Calculated properties

We ran transition-state theory on r²SCAN+rVV10 on the reaction Si-O + H2O → Si-OH + H-O of one molecule with one Si-O bond in glassy Na2Si2O5 (one representative site: d(Si–O) = 1.63 Å, attacked Si neighbors 4 O, leaving O neighbors 2 Si + 1 Na, ∠Si–O–X = 117°, 122° from this bond) (remark: not checked against measurements; a learned potential made the glass; other bonds change too; may be several orders of magnitude too high; the search is unsure in glasses with a metal; the highest of 2 saddles; rough, as the saddle's unstable mode wasn't resolved; a higher saddle may lie on the way; no tunnelling or back reaction) and found that its log10 of the reaction rate per bond in s⁻¹ at 25 °C, in equilibrium with the gas at 1 bar is -23.6.